According to r2SCAN, a (001)-oriented surface of thallium chloride (TlCl) [No. 225] (t$_{film}$ = 19.0 Å) has a CBM depth below vacuum of 2.48 eV.